Simulation summary

Si0.5Ge0.5(100), with OH on each dimer's Si and H on its Ge, on alternate sides of the row versus amorphous HfO2 with 6.7 OH per nm², initial uptake of tetrakis(dimethylamido)hafnium with no inhibitor, precursor at 10 Pa by transition-state theory on optB88-vdW//r2SCAN+rVV10 (no better than guessing on published processes) (remark: r2SCAN+rVV10 missed its lab check on sticking probabilities; first steps on ideal surfaces, not a film's selectivity; one patch of a glass that a learned potential made; this approach missed its lab check on selectivity; uptake on hydroxylated SiGe may be too high) => log10 of the uptake rate on hydroxylated SiGe over that on HfO2 (150 °C) 0.0, log10 of the uptake rate on hydroxylated SiGe over that on HfO2 (250 °C) 0.0, log10 of the uptake rate on hydroxylated SiGe over that on HfO2 (350 °C) 0.0